Computed values

Crystal  System  Functional  Remark  Result
(0001)-oriented α-Al2O3 with its surface hydroxylated to 15.3 bridging OH per nm²  O atom (in CH3AlClO3; bonded to C and O; accepting an H bond from O) of the adsorbed product of the step O-AlMeCl* + O3 → O-AlCl(OOOMe)* (earlier: AlMe2Cl monomer binds at O-H and loses Me as CH4), coverage 0.73 per nm²  r2SCAN ΔSCF on r2SCAN+rVV10 geometries  its lab check passed, but had no case like this; the product may have lower forms; less sure, as electrons probably drifted into a level that the hole pulls down  O 1s binding energy (referenced to the vacuum level of the adsorbate-free surface, calibrated to one measured line) 537.43 eV; ΔBE(O 1s) vs. the substrate peak 3.19 eV; ΔBE_final(O 1s) vs. substrate peak 0.01 eV
hydroxylated (001) face of monoclinic-phase HfO2 bearing 7.6 bridging OH groups per square nanometer  surface O atom (bonded to H and 2 Hf; accepting an H bond from O; 0.2 Å below the adsorbate-free surface's top heavy atom) beside reacted HCl (split into Cl (on Hf) and H (on O)), coverage 0.95 per nm²  PBEsol ΔSCF on r2SCAN+rVV10 geometries  its lab check passed, but had no case like this; other products may be lower  O 1s binding energy (referenced to the vacuum level of the adsorbate-free surface, calibrated to one measured line) 537.04 eV; ΔBE(O 1s) vs. the substrate peak 1.63 eV
OH-terminated anatase TiO2(001) (4.7 terminal OH nm⁻²)  surface O atom (bonded to 2 Ti, and to Zr of the adsorbate; 1.2 Å below the adsorbate-free surface's top heavy atom; one of 2 alike) beside intact adsorbed ZrCl4, coverage 0.78 per nm²  PBEsol ΔSCF on r2SCAN+rVV10 geometries  its lab check passed, but had no case like this; the real surface's full reconstruction is left out  O 1s binding energy (referenced to the vacuum level of the adsorbate-free surface, calibrated to one measured line) 535.52 eV; ΔBE(O 1s) vs. the substrate peak -0.16 eV
bixbyite-phase In2O3(111) after hydroxylation, with 3.4 OH/nm² in bridging positions  surface O atom (bonded to 3 In, and to Sn of the adsorbate; 0.6 Å below the adsorbate-free surface's top heavy atom) beside the adsorbed product of the step O-Sn(NMe2)3* + H2O → O-Sn(NMe2)2(OH)* + HNMe2 (earlier: Sn(NMe2)4 binds at O-H and loses NMe2 as HNMe2), coverage 0.56 per nm²  HSE06 ΔSCF on r2SCAN+rVV10 geometries  its lab check passed, but had no case like this; the product may have lower forms  O 1s binding energy (referenced to the vacuum level of the adsorbate-free surface, calibrated to one measured line) 533.91 eV; ΔBE(O 1s) vs. the substrate peak 0.08 eV